Calculated properties

At the r2SCAN+SOC level, D022 NbAl₃ (space group I4/mmm) shows a density of states within about 0.4 eV of the Fermi level of 0.162 states/eV per atom.
At the PBEsol level, Zr₂TaVN₂ (space group P4mm) shows a density of states within about 0.4 eV of the Fermi level of 0.468 states/eV per atom.
At the r2SCAN+rVV10 level, MgAlB₄ (space group P6/mmm) (2 + 2 superlattice) shows a density of states within about 0.4 eV of the Fermi level of 0.098 states/eV per atom.
At the r2SCAN level, ZrCuGeP (space group P4/nmm) shows a density of states within about 0.4 eV of the Fermi level of 0.164 states/eV per atom.
According to LDA, PtTe (space group P6₃/mmc) has a density of states within about 0.4 eV of the Fermi level of 0.556 states/eV per atom.
According to SG4, Cu6SiGe (space group P21/m) (2 + 2 superlattice) (remark: doubtful: differences from other cells or methods may come from unequal k-meshes, smearings or other settings) has a density of states within about 0.4 eV of the Fermi level of 0.280 states/eV per atom.
At the vdW-DF-C09 level, Mo2W2Ir2PtAg (space group Pmm2) (1 + 1 superlattice) shows a density of states within about 0.4 eV of the Fermi level of 0.580 states/eV per atom.
According to SG4, HfZrZnN (space group Amm2) (1 + 1 superlattice) has a density of states within about 0.4 eV of the Fermi level of 0.430 states/eV per atom.
According to r2SCAN, HfTiWAl2Ga (space group P2/m) (2 + 2 superlattice) has a density of states within about 0.4 eV of the Fermi level of 0.586 states/eV per atom.
At the PBEsol level, VCrPt2 (space group P4/mmm) (3 + 3 superlattice) shows a density of states within about 0.4 eV of the Fermi level of 1.008 states/eV per atom, a spin polarisation near the Fermi level of 16.23 % and a largest spin moment on one atom of 0.816 μB.
At the r2SCAN level, K₂Ga₂O₂TeS (space group Pmm2) (2 + 2 superlattice) (remark: doubtful: the k-mesh, or the interpolation on it, may be too coarse) shows a density of states within about 0.4 eV of the Fermi level of 0.148 states/eV per atom.
At the TM level, ScTiRuCo (space group P4mm) shows a density of states within about 0.4 eV of the Fermi level of 0.418 states/eV per atom, a spin polarisation near the Fermi level of 32.53 % and a largest spin moment on one atom of 0.784 μB.
At the rVV10 level, HfNbSe₂Te₂ (space group P3m1) shows a density of states within about 0.4 eV of the Fermi level of 0.484 states/eV per atom, a shear modulus (Hill average) of 22.01 GPa, a Young's modulus (Hill average) of 54.43 GPa, an elastic constant C11 of 91.41 GPa, an elastic constant C12 of 19.97 GPa and an elastic constant C13 of 14.27 GPa.
At the r2SCAN level, Mn₂CoIrPt₄ (space group P4/mmm) (2 + 2 superlattice) (remark: not the ground state) shows a density of states within about 0.4 eV of the Fermi level of 0.692 states/eV per atom, a spin polarisation near the Fermi level of 8.42 % and a largest spin moment on one atom of 4.017 μB.
According to BEEF-vdW, ordered Co₂Zr₀.₅Ti₀.₅Si₂ (space group Pmmn) (2 + 2 superlattice) has a density of states within about 0.4 eV of the Fermi level of 0.630 states/eV per atom.
According to PBEsol, Pd₃AuIn (space group C2/c) has a density of states within about 0.4 eV of the Fermi level of 0.432 states/eV per atom.
According to optB88-vdW, ordered TiTa₀.₅Nb₀.₅ (space group Pmm2) (1 + 1 superlattice) has a density of states within about 0.4 eV of the Fermi level of 1.476 states/eV per atom.
At the HISS level, MnCu₄ZnIn₂ (space group P4/mmm) shows a density of states within about 0.4 eV of the Fermi level of 0.205 states/eV per atom, a spin polarisation near the Fermi level of -11.35 % and a largest spin moment on one atom of 4.418 μB.
At the OFR2 level, TaTe₂ (space group P-6m2) shows a density of states within about 0.4 eV of the Fermi level of 0.725 states/eV per atom.
According to BEEF-vdW, Ti6AgAu (space group F4132) (2 + 2 superlattice) has a density of states within about 0.4 eV of the Fermi level of 1.274 states/eV per atom.
At the WC level, NbMoB₄ (space group P6/mmm) (2 + 2 superlattice) shows a density of states within about 0.4 eV of the Fermi level of 0.429 states/eV per atom.
According to LDA, Zr₄RhAg (space group Cmmm) has a density of states within about 0.4 eV of the Fermi level of 0.678 states/eV per atom.
At the PBEsol level, WCo (space group Pmma) shows a density of states within about 0.4 eV of the Fermi level of 0.897 states/eV per atom.
At the TASK level, HfInN₂ (space group P4/mmm) (1 + 1 superlattice) shows a density of states within about 0.4 eV of the Fermi level of 0.247 states/eV per atom.
According to r2SCAN, ordered In₀.₅Ga₁.₅NAs (space group P-4m2) has a density of states within about 0.4 eV of the Fermi level of 0.071 states/eV per atom.
At the PBEsol level, oP10-CrB₄ shows a density of states within about 0.4 eV of the Fermi level of 0.117 states/eV per atom.
According to optB88-vdW, ordered Ba₀.₅Sr₀.₅Ga₃Al (space group P4mm) (1 + 1 superlattice) has a density of states within about 0.4 eV of the Fermi level of 0.289 states/eV per atom.
At the r2SCAN+SOC level, AuIn (space group Pnma) shows a density of states within about 0.4 eV of the Fermi level of 0.301 states/eV per atom.
At the LDA level, BaMg₂AuZn (space group I4mm) shows a density of states within about 0.4 eV of the Fermi level of 0.649 states/eV per atom.
At the MGGAC level, MnNiN (space group P2/m) (1 + 1 superlattice) shows a density of states within about 0.4 eV of the Fermi level of 0.536 states/eV per atom, a spin polarisation near the Fermi level of 7.78 % and a largest spin moment on one atom of 2.745 μB.
At the v2-sregTM level, FeCoPt2Ni2 (space group P-6m2) (1 + 1 superlattice) shows a density of states within about 0.4 eV of the Fermi level of 0.872 states/eV per atom, a spin polarisation near the Fermi level of -63.84 % and a largest spin moment on one atom of 2.979 μB.
At the r2SCAN level, AgCu2I4 (space group P-42m) shows a density of states within about 0.4 eV of the Fermi level of 0.780 states/eV per atom.